Within WC, Co2NbTaSiGe [I-4] (remark: doubtful: it includes the strain energy of another functional's geometry) is found to have an enthalpy of mixing ΔH_mix from the P-4m2 end members TaNbCo2Si2 and TaNbCo2Ge2 of -0.975 meV per atom.